[RPBE//r2SCAN+rVV10] β-ZrF4 (-111) facet, reaction Zr* + 4 F* + 3 SiH4(g) → Zr vacancy + ZrH3F(g) + 3 SiH3F(g) at a top Zr atom (originally bonded to 6 F), 1.80 nm² cell (remark: r2SCAN+rVV10 missed its lab check on which materials etch): net reaction energy per atom removed = 4.29 eV
[HSE06] ordered Hf0.5Zr0.5O2 (space group Pc, No. 7), Ta-for-Hf substitution, polar orthorhombic phase, Hf and Zr in alternate (001) planes, charge 0, spin 1/2, about C1 symmetry, nucleus: Ta with 7 O at 2.03 to 2.27 Å, part of the defect and with the most spin (remark: transition-metal guests' couplings missed their lab check; much of the isotropic part may be the PAW potential's error; the PAW potential made test molecules' isotropic parts too large; the orbital term is left out, and may be large; the isotropic part lacks core polarization; in a test radical the isotropic part was over 25% off the all-electron value): ¹⁸¹Ta principal hyperfine constant of smallest magnitude = -354 MHz, principal ¹⁸¹Ta HFCC (second largest in magnitude) = -427 MHz, tantalum-181 principal hyperfine parameter of greatest magnitude = -619 MHz
[HSE06 + one-dimensional multiphonon theory] zircon-type ZrSiO4, P-for-Si substitution, net spin 0 μB at charge +1 and 1 μB at charge 0 (remark: one charge is never the lowest (negative U); from an extrapolated curve; near or past the s-wave limit, so it only shows fast capture; such values missed their lab check badly, and real capture can be far faster): electron capture cross-section σ_n at 300 K via direct multiphonon emission, defect charge q = +1 before capture = 1.8e-13 cm², electron capture cross-section σ_n at 150 K via direct multiphonon emission, defect charge q = +1 before capture = 3.7e-13 cm², electron capture cross-section σ_n at 450 K via direct multiphonon emission, defect charge q = +1 before capture = 1.1e-13 cm², direct multiphonon electron capture coefficient at 300 K for the defect in charge state +1 = 1e-06 cm³/s, E_a of the electron capture cross section around 300 K, defect initially in charge state +1 = -0.03 eV
[HISS] alpha-Al2O3, Ag-for-Al substitution, net spin 0 μB at charge +2 and 1 μB at charge +1: total mass-weighted distortion ΔQ (+2/+1) = 1.29 amu^½ Å, max. atomic displacement, +2/+1 = 0.14 angstrom